Simulation summary

MS-PBEl gives Mn1 Ni1 S4 (C2/m) a density of states N(E) averaged over approximately EF ± 0.2 eV of 0.240 states/eV per atom, a spin polarization near EF of -50.68 % and a maximum site-projected spin moment of 2.917 μB.
HSE06 gives the point defect V_S⁰ in Bi1 K1 S1 Se1 (R3m) (28-atom cell) a calculated widest DOS gap near the Fermi level EF of 1.302 eV and a calculated HOMO-LUMO gap of 1.302 eV.
PBEsol gives the point defect Cu_Cd in Cd1 Te3 Zn2 (Cc) (1 in 6) a substitution energy of 1.14 eV.
r2SCAN gives the point defect Pd_Al (site 2 of 2) in D022 TaAl₃ (1 in 27) a lattice parameter along the a axis of 3.822 Å, a c-axis lattice parameter of 8.587 Å, a mean dopant–neighbour distance over the 12 closest atoms of 2.781 Å and a per-atom volume change ΔV/V0 of 0.239 %.
PBEsol gives cubic WO₃ a longitudinal wave speed cL in a polycrystal of 7.763 km/s, a transverse sound velocity vt of the polycrystalline aggregate of 4.323 km/s and a Debye temperature derived from elastic moduli of 597.4 K. Measurements on WO3 (phase not stated) find a Debye temperature of 380 K (1 to 55 K, calorimetric, heat capacity).
B3LYP gives Cd3 S2 Se4 Te2 Zn5 (Cm) (remark: doubtful: it includes the strain energy of another functional's geometry) an excess enthalpy over a mechanical mixture of Amm2 Cd₄SSe₂Te and Amm2 Zn₄SSe₂Te of 17.85 meV per atom.
HSE06 gives an As1 S3 Sc4(100) slab (I4/mmm) (13.1 Å film) a work function of 2.89 eV.
r2SCAN predicts that Pt substituting for Sn in Au5Sn (R32) (25% Pt) (remark: doubtful) has a density of states N(E) averaged over approximately EF ± 0.4 eV of 0.348 states/eV per atom.
PBEsol predicts that the point defect V_Ga⁰ (site 2 of 2) in Al2 Ga3 N8 Sc3 (Cmm2) (32-atom cell, from the pure elements) (remark: doubtful: the cell isn't fully relaxed) has a defect formation enthalpy ΔHf of 7.37 eV.
OFR2 gives the point defect Pd_Nb in AlB2-type NbB₂ (1 in 8) (remark: doubtful: it includes the strain energy of another functional's geometry) a substitution energy of 3.21 eV.
WC predicts that SrVSbO6 (Cm) (remark: doubtful) has an electron effective mass of 4.25 m0.
LDA predicts that a Fe2 Sn1 U2(100) slab (P4/mbm) (3.6 Å film) has a net magnetic moment μ of 0.62 Bohr magnetons per atom.
PET-OMat-S (machine-learned potential) predicts that As3 Cs2 (Fmmm) has a ΔHf of -0.46 eV/atom.
PBEsol predicts that Ag2ZnGeSe3Te (Amm2) has a ΔHf of -0.19 eV/atom.
HSE06 predicts that a Ti1 Zn3(0001) slab (P6₃/mmc) (8.5 Å film) (remark: doubtful: it includes the strain energy of another functional's geometry) has a specific surface energy of 1.50 J/m².
r2SCAN predicts that a F8 Mg1 Y2(010) slab (C2/m) (10.5 Å film) has an EA of 1.71 eV.
r2SCAN gives the point defect V_Y⁰ in Cd2 O6 Sb1 Y1 (R3) (40-atom cell) a total spin moment per cell of 3 μB and a maximum site-projected spin moment of 0.297 μB.
r2SCAN predicts that Hf2 Mg1 S4 (C2/m) has a ΔHf of -1.70 eV/atom.
MS0 gives Br substituting for Te (site 2 of 5) in TiPt4Se5Te5 (P3m1) (1 in 15) (remark: doubtful: it includes the strain energy of another functional's geometry) a substitution energy of 0.77 eV.
r2SCAN gives Cu4 Te4 Ti1 (I4̄2m) a lattice parameter along the a axis of 5.956 Å and a c-axis lattice parameter of 12.06 Å.
HISS predicts that a (010) slab of Ga1 Na1 O2 (about 7 Å thick, with K for the outermost Na) has an EA of 1.74 eV.
r2SCAN predicts that a Mo1 O4 Ta1(100) slab (Cmmm) (3.5 Å film) has a density of states N(E) averaged over approximately EF ± 0.2 eV of 0.688 states/eV per atom.
r2SCAN gives the point defect V_Au⁰ (5-fold site) in Au3 Ga4 Pd1 Y2 (P4̄m2) (30-atom cell, from the pure elements) a defect formation enthalpy ΔHf of 1.40 eV.
PBEsol gives As3 Cu1 Ge2 (Imm2) a ΔHf of -0.01 eV/atom.
HSE06 predicts that the (10-11) surface of Ti7Cr6 (R-3m) (8.2 Å film) has a work function of 3.70 eV.
HSE06 gives the point defect As_Se (site 2 of 3) in Ag1 La3 Se7 Sn1 (P6₃) (1 in 14) (remark: doubtful: the run may have ended in a false, metastable or unconverged electronic or spin state) a calculated widest DOS gap near the Fermi level EF of 0.570 eV, a calculated HOMO-LUMO gap of 0.000 eV, a total spin moment per cell of 0.000 μB and a maximum site-projected spin moment of 0.000 μB.
rVV10 gives an isolated sheet of At4 Mg1 Sn1 (C2/m) (2 layers) an EA of 3.77 eV.
r2SCAN gives the (110) surface of RuB2 (Pmmn) (9.7 Å film) a density of states N(E) averaged over approximately EF ± 0.2 eV of 0.331 states/eV per atom.
rev-vdW-DF2 predicts that a Br2 Cl4 Tl2 W1(001) slab (C2/m) (11.4 Å film) has a density of states N(E) averaged over approximately EF ± 0.2 eV of 1.125 states/eV per atom.
LDA gives the point defect Cd_Al in Ag4 Al1 Mg3 (R3̄m) (1 in 4) (remark: doubtful: it includes the strain energy of another functional's geometry) a substitution energy of 0.16 eV.
r2SCAN predicts that the (100) surface of MoAlSb (I4mm) (3.4 Å film) has a calculated band gap Eg of 0.00 eV.
rVV10 predicts that the point defect Mg_Sc (3-fold site) in Ge3 S3 Sc2 Te3 (R3m) (1 in 6) has a density of states N(E) averaged over approximately EF ± 0.4 eV of 0.166 states/eV per atom.